formula; system; theory; calculated energy gap [eV]
VWFe2; (110) film, about 8 Å thick, with Ru for the outermost Fe; HSE12s; 0.0